With r²SCAN, we obtain for Ca diffusion by exchange with a vacancy in AlMo3 in No. 223 (replacing molybdenum, with a molybdenum-site vacancy as its partner) a Bader charge on Ca at the saddle point of 1.05 e, a μ(Ca) at the transition state of 0 Bohr magnetons, a defect relaxation volume in the saddle-point configuration of 8.5 Å³, a d_min(Ca-Mo) at the TS of 2.57 Å and a d_min(Ca-Al) at the TS of 2.79 Å.

Calculations on Ca incorporated on the Si sublattice in SiTi in No. 62 with r²SCAN yield a partial charge on calcium from Bader analysis of 0.97 e, a local magnetic moment on Ca of 0 Bohr magnetons, a defect relaxation volume of 14.0 Å³, a minimum Ca-Ti distance of 2.48 Å and a minimum Ca-Si distance of 2.76 Å.